BaSn$_3$O$_4$, ultrathin sheet; rVV10; calculated band gap: 1.63 eV
orthorhombic Ti$_4$CN$_3$ (Cmmm); LDA (VWN); density of states within about 0.2 eV of the Fermi level: 0.369 states/eV per atom
hexagonal ScHf$_5$ (P-62m); r2SCAN; formation energy: -0.01 eV/atom
Fe2Co6NiSi3 (I4/mmm), +2% uniaxial strain along [100], other dimensions held; PBEsol; magnetic moment: 1.01 μB/atom